Crystal, Symmetry, Functional, Total magnetic moment per atom [Bohr magnetons per atom]
Ca4Y2Th2Te11, "P-3m1, No. 164", r2SCAN+rVV10, 0.00